Calculated properties

Mo1 N3 Y1 (space group #63), at 600 kelvin; r2SCAN meta-GGA; intragrain lattice thermal conductivity along a for a grain size of 100 nm: 7.2 W/mK; b-axis lattice thermal conductivity of a single 100 nm grain: 2.6 W/mK; c-axis κph within one 100 nm crystallite: 5.5 W/mK
Al1 Cr1 In2 O6 (space group #146), at 600 kelvin; r²SCAN+U; lattice thermal conductivity κL in the a direction: 5.8 W/mK; lattice thermal conductivity κl in the b direction: 5.8 W/mK; lattice thermal conductivity along the c axis: 5.5 W/mK
AgInTeS (space group Cc), holes; HSE06 + spin-orbit coupling; S at carrier concentration 1e+18 cm⁻³ and T = 600 K: 575 uV/K; S at carrier concentration 1e+19 cm⁻³ and T = 600 K: 382 uV/K; S at carrier concentration 1e+20 cm⁻³ and T = 600 K: 216 uV/K; S at carrier concentration 1e+21 cm⁻³ and T = 600 K: 101 uV/K
Co1 P2 (space group #14), free holes; HSE06 + spin-orbit coupling; S at carrier concentration 1e+18 cm⁻³ and T = 300 K: 473 uV/K; S at carrier concentration 1e+19 cm⁻³ and T = 300 K: 284 uV/K; S at carrier concentration 1e+20 cm⁻³ and T = 300 K: 150 uV/K; S at carrier concentration 1e+21 cm⁻³ and T = 300 K: 56 uV/K
Ba3 Ir4 Sn4 (space group #217); PBEsol + spin-orbit coupling; (1/ρ)(dρ/dT) at 300 K: 0.35 % per K; volume resistivity at 77 K: 18 uOhm cm; 8 nm wire resistivity at 300 K along the best of three axes: 130 uOhm cm; current-weighted carrier mean free path ℓ (300 K): 3.8 nm; Drude relaxation time at 300 K: 10 fs; electronic thermal conductivity from the Wiedemann–Franz law at 300 K: 8.0 W/mK
Mn1 Nb1 O3 (space group #2), at 300 kelvin; r²SCAN+U; intragrain lattice thermal conductivity along a for a grain size of 100 nm: 4.8 W/mK; b-axis lattice thermal conductivity of a single 100 nm grain: 4.9 W/mK; c-axis κph within one 100 nm crystallite: 3.9 W/mK
Cr1 Mn1 O8 P2 (space group #11); r²SCAN+U and HSE06; largest ωLO among the polar modes: 1239 cm^-1
O1 Se1 Zn2 (space group #122); r2SCAN meta-GGA (remark: signs depend on the cell's orientation); second-harmonic generation coefficient d14: 5.26 pm/V